Simulation summary

[r2SCAN] Fe6GaSi [R-3m, No. 166]: largest atomic magnetic moment = 2.65 μ_B, net magnetization = 1.80 T, modulus of the electron spin polarization P(EF) = 49 %, energy by which FM order is favored over the best competing order = 26 meV per magnetic atom